| Compound | Space group | Case | Method | Remark | Result |
|---|---|---|---|---|---|
| a Si dangling bond (backed by two O and one Si) near the interface of SiO2 on Si0.75Ge0.25(110) strained to Si | - | 1.4 Å into the amorphous SiO2 from interface 1, total charge 0, reaction: Si-H + HF → Si-F + H2 | r2SCAN + transition-state theory with a kT/h prefactor | one path at one site in one model; the products have a lower arrangement; not checked against measurements | log10 of the reverse-reaction rate per second with zero-point vibrational energy correction, 125 °C -12.9; log10 of the reverse-reaction rate per second with zero-point vibrational energy correction, 400 °C -2.1 |
| Dy-doped, O-deficient tetragonal Hf0.5Zr0.5O2 (P42/nmc) with Dy on 12.5% of cation sites and compensating vacancies on 3.12% of O sites | - | fully relaxed, single Hf14Zr14Dy4O62 SQS | r2SCAN+rVV10 | not checked against measurements; the tetragonal cell is distorted, and is tetragonal only on average; nearer to cubic than to tetragonal | Hill-averaged bulk modulus 220 GPa; shear modulus (Voigt–Reuss–Hill average) 81 GPa |
| orthorhombic TiSi | #62 | off-center F on the Si site | DFT-PBEsol | not checked against measurements | relative formation energy of F (most stable site = 0) under extreme Ti-rich conditions, at which a native defect forms at no energy cost 0.00 eV; relative formation energy of F (most stable site = 0) under extreme Si-rich conditions, at which a native defect forms at no energy cost 1.29 eV; formation energy relative to the most stable F site, at the midpoint of the chemical potential range 0.00 eV |
| gas-phase ion-pair dissociation e⁻ + IrCl(CO)3 → Ir(CO)3⁺ + Cl⁻ + e⁻ | - | - | B2GP-PLYP-D3(BJ)//ωB97X-D3(BJ) | not checked against measurements | thermodynamic threshold (T = 0 K) 8.22 eV |